According to r2SCAN+rVV10, a (-431)-oriented surface of Ga5Zn4CsSe12 (space group P1, No. 1) has an E<sub>surf</sub> of 0.6 J/m².